Task: estimate the MACE-MPA-0 (machine-learned potential) result for AuIrO2 (P6_3/mmc) (on the lattice of AuAlO2) (remark: without LO-TO splitting).
Answer: maximum zone-center phonon frequency (no LO-TO splitting) 649 cm^-1

Task: estimate the r²SCAN result for CsRbAuBr (F-43m) (remark: without LO-TO splitting).
Answer: maximum zone-center phonon frequency (no LO-TO splitting) 74 cm^-1

Task: estimate the r²SCAN result for InGa2AlSb4 (Amm2) (-2% biaxial strain in the (100) plane) (remark: without LO-TO splitting).
Answer: maximum zone-center phonon frequency (no LO-TO splitting) 323 cm^-1

Task: estimate the PBEsol result for MnPd2PtO6 (Cmmm) (remark: without LO-TO splitting).
Answer: maximum zone-center phonon frequency (no LO-TO splitting) 726 cm^-1

Task: estimate the rVV10 result for ZrSn3S3Se5 (P3m1) (on the lattice of TiSn3S3Se5) (remark: without LO-TO splitting).
Answer: maximum zone-center phonon frequency (no LO-TO splitting) 307 cm^-1

Q: What does GAM give for CrIn4 (Im-3m) (remark: without LO-TO splitting)?
A: The maximum zone-center phonon frequency (no LO-TO splitting) is 250 cm^-1.

Q: What does PBEsol give for LuCuSi (P6_3mc) (remark: without LO-TO splitting)?
A: The maximum zone-center phonon frequency (no LO-TO splitting) is 332 cm^-1.

Q: What does SevenNet-l3i5 (machine-learned potential) give for Ni5Pd (R32) (remark: without LO-TO splitting)?
A: The maximum zone-center phonon frequency (no LO-TO splitting) is 279 cm^-1.

Q: What does HSE06 give for AcCuTeO6 (P312) (remark: without LO-TO splitting)?
A: The maximum zone-center phonon frequency (no LO-TO splitting) is 731 cm^-1.

Task: estimate the EAM (force field) result for ZrPd3Au2 (Cmmm) (+2% biaxial strain in the (001) plane, other dimensions held) (remark: without LO-TO splitting).
Answer: maximum zone-center phonon frequency (no LO-TO splitting) 182 cm^-1

Q: What does r²SCAN give for SrTiCl6 (R-3m) (remark: without LO-TO splitting)?
A: The maximum zone-center phonon frequency (no LO-TO splitting) is 337 cm^-1.

Q: What does rVV10 give for TaBTe (R-3m) (remark: without LO-TO splitting)?
A: The maximum zone-center phonon frequency (no LO-TO splitting) is 556 cm^-1.

Task: estimate the HSE06 result for LaAu4 (I4/mmm) (remark: without LO-TO splitting).
Answer: maximum zone-center phonon frequency (no LO-TO splitting) 164 cm^-1

Task: estimate the r²SCAN result for Ti3TaC (Pm-3m) (remark: without LO-TO splitting).
Answer: maximum zone-center phonon frequency (no LO-TO splitting) 597 cm^-1

Task: estimate the PBEsol result for Mg2GaSi (Amm2) (-2.25% uniaxial strain along [100], other dimensions held) (remark: without LO-TO splitting).
Answer: maximum zone-center phonon frequency (no LO-TO splitting) 345 cm^-1

Q: What does r²SCAN give for Ti2VMoN2 (Imm2) (-2% uniaxial strain along [001]) (remark: without LO-TO splitting)?
A: The maximum zone-center phonon frequency (no LO-TO splitting) is 655 cm^-1.

Task: estimate the CHGNet 0.3.0 (machine-learned potential) result for Ba2AuIn3 (Cm) (-1.5% biaxial strain in the (001) plane) (remark: without LO-TO splitting).
Answer: maximum zone-center phonon frequency (no LO-TO splitting) 79 cm^-1

Task: estimate the WC result for CdSc2Ag (P4/mmm) (on the lattice of CdY2Ag) (remark: without LO-TO splitting).
Answer: maximum zone-center phonon frequency (no LO-TO splitting) 158 cm^-1

Q: What does HSE06 give for B2AsN (P-4m2) (+1% biaxial strain in the (001) plane) (remark: without LO-TO splitting)?
A: The maximum zone-center phonon frequency (no LO-TO splitting) is 878 cm^-1.

Task: estimate the PET-OMAD-S (machine-learned potential) result for Zr3PdPt2Zn3In3 (Imm2) (at 20 GPa) (remark: without LO-TO splitting).
Answer: maximum zone-center phonon frequency (no LO-TO splitting) 255 cm^-1

Task: estimate the SevenNet-l3i5 (machine-learned potential) result for SnGe5 (P3m1) (at 3 GPa) (remark: without LO-TO splitting).
Answer: maximum zone-center phonon frequency (no LO-TO splitting) 248 cm^-1

Q: What does HSE06 give for Sc3RhZn2 (P4/mmm) (on the lattice of Y3RhZn2) (remark: without LO-TO splitting)?
A: The maximum zone-center phonon frequency (no LO-TO splitting) is 205 cm^-1.

Q: What does r²SCAN give for CdIn2Se4 (P-42m) (remark: without LO-TO splitting)?
A: The maximum zone-center phonon frequency (no LO-TO splitting) is 212 cm^-1.

Task: estimate the PBEsol result for Bi2S3 (P-42_1c) (remark: without LO-TO splitting).
Answer: maximum zone-center phonon frequency (no LO-TO splitting) 304 cm^-1

Task: estimate the r²SCAN result for Cd3Zn2S4Se (R3m) (remark: without LO-TO splitting).
Answer: maximum zone-center phonon frequency (no LO-TO splitting) 333 cm^-1

Task: estimate the MEAM (force field) result for D1a WNi4 (+2.4% uniaxial strain along [110]) (remark: without LO-TO splitting).
Answer: maximum zone-center phonon frequency (no LO-TO splitting) 307 cm^-1

Q: What does PET-OMat-S (machine-learned potential) give for HfVSi2O7 (C2) (at 1.5 GPa) (remark: without LO-TO splitting)?
A: The maximum zone-center phonon frequency (no LO-TO splitting) is 1156 cm^-1.

Task: estimate the r²SCAN result for In2LuAlS6 (R3) (on the lattice of Y2LuAlS6) (remark: without LO-TO splitting).
Answer: maximum zone-center phonon frequency (no LO-TO splitting) 320 cm^-1

Q: What does HSE06+D3(BJ) give for 1T-TiS2 (P-3m1) (remark: without LO-TO splitting)?
A: The maximum zone-center phonon frequency (no LO-TO splitting) is 415 cm^-1.

Task: estimate the MACE-MPA-0+D3(BJ) (machine-learned potential) result for AlSbSiSe (P3m1) (remark: without LO-TO splitting).
Answer: maximum zone-center phonon frequency (no LO-TO splitting) 398 cm^-1

Task: estimate the PBEsol result for Cr7Ge (Pm-3) (-0.5% biaxial strain in the (001) plane) (remark: without LO-TO splitting).
Answer: maximum zone-center phonon frequency (no LO-TO splitting) 333 cm^-1

Q: What does SevenNet-l3i5 (machine-learned potential) give for Sr2CN2F2 (P-3m1) (+0.5% uniaxial strain along [1-100]) (remark: without LO-TO splitting)?
A: The maximum zone-center phonon frequency (no LO-TO splitting) is 2134 cm^-1.